VBaAsO6 [No. 149], neutral Li_i, simulation box of 27 atoms by PBEsol+U => net spin moment of the cell 1 μB, largest spin moment on one atom 0.400 μB
Al3In4P7 [No. 160], O_P (site 4 of 7), 1/21 substitution by DFT (LDA) (remark: doubtful: the moment doesn't fit the electron count, so bands are partly filled on this k-mesh) => net spin moment of the cell 0.740 μB, largest spin moment on one atom 0.116 μB
PtNiO3 [No. 148], Cl_O, 1/24 substitution by r2SCAN+rVV10 (remark: not the ground state) => net spin moment of the cell 15 μB, largest spin moment on one atom 1.637 μB
mullite-type Al4Bi2O9, Cr_Al (4-fold site), 1/8 substitution by DFT (PBEsol) => net spin moment of the cell 3 μB, largest spin moment on one atom 2.255 μB
CsCoC4O4 [I-4], Cl substituting for O, 1 in 16 by DFT (PBEsol) => net spin moment of the cell 1 μB, largest spin moment on one atom 0.340 μB
Al2GaInO6 [No. 148], Ti_In, 1/4 substitution by PBEsol+U => net spin moment of the cell 0.999 μB, largest spin moment on one atom 0.897 μB
molybdenum(VI) oxide-II [No. 11], Ga_Mo, 1/8 substitution by rVV10 => net spin moment of the cell 1 μB, largest spin moment on one atom 0.352 μB
Hg2CuTi-type CoMn2Ge, Fe_Ge, 1/8 substitution by DFT (r2SCAN) => net spin moment of the cell 74.52 μB, largest spin moment on one atom 3.822 μB
NaKS [No. 129], neutral V_K, simulation box of 24 atoms by mTASK => net spin moment of the cell 1 μB, largest spin moment on one atom 0.095 μB
Zn4Cd2Mg2AsTe7 [No. 1], pair in the close arrangement by r2SCAN+D3(BJ) (remark: doubtful) => net spin moment of the cell 0.289 μB, largest spin moment on one atom 0.035 μB
1T-platinum(IV) sulfide, Ru_Pt, 1/9 substitution by DFT (PBEsol) (remark: doubtful) => net spin moment of the cell 0.418 μB, largest spin moment on one atom 0.191 μB
Al5PAs2Sb2 [No. 160], neutral V_Al (site 4 of 5), simulation box of 70 atoms by r2SCAN0 (remark: doubtful) => net spin moment of the cell 3 μB